Calculated properties

the barium strontium indium nitride Ba₂SrInN (P4/mmm) was studied in r2SCAN, where its DOS within ~0.2 eV of E_F equals 1.218 states/eV per atom, its orientationally averaged unscreened plasma frequency equals 2.996 eV, its intraband plasma energy for polarisation parallel to the basal plane equals 2.811 eV, its c-axis Drude plasma frequency equals 3.336 eV, its direction-averaged ρλ equals 18.63 10⁻¹⁶ Ω m² and its ρ_0λ within the basal plane equals 21.36 10⁻¹⁶ Ω m².